Compound; Space group; Case; experiment; Theory; E_form [eV/atom]
TbCd3; Cmcm; -; -; GGA-PBE; -0.30
Pb2CdF6; P-62m; -; -; optB86b-vdW; -2.38
YZrN; R3m; no spin; -; rev-vdW-DF2; -1.22
BaCr2Te2; I4/mmm; -; -; r2SCAN+rVV10; -0.82
YMn2O5(OH); P21; -; -; r2SCAN+rVV10; -2.43
LiCoSbO4; Imma; -; -; r2SCAN+U; -1.71
AsTe; P2_1/c; -; -; vdW-DF-cx; 0.07
Bi2S3; Pnma; -; formation enthalpy = -143.1 kJ/mol (bismuthinite); r2SCAN+rVV10; -0.40